{"compound": "pristine Mo(211)", "system": "recoil ejection of Mo from the surface, kick along the outward normal to the Mo atom, which has 8 Mo-Mo bonds to the surface and is outermost, 0.97 nm² cell at 0 K, one trajectory after a recoil of 7.444 eV", "method": "r2SCAN molecular dynamics", "force on molybdenum directed back towards the surface at 160.73 fs [eV/Å]": 0.53, "force on molybdenum directed back towards the surface at 208.73 fs [eV/Å]": 0.22}